Computed values

Calculations on BiCa4Te2Br (No. 139) with MACE-MPA-0 (machine-learned potential) yield a heat of formation of -1.5 eV atom⁻¹.
Calculations on PdHfGe (No. 216) with SevenNet-0+D3(BJ) (machine-learned potential) (remark: without LO-TO splitting) yield a highest Γ-point phonon frequency of 180 1/cm.